| crystal | symmetry | method | remark | formation enthalpy [eV/atom] |
|---|---|---|---|---|
| LaAlSiO5 | C2/c | AM05 | doubtful: it includes the strain energy of another functional's geometry | -3.09 |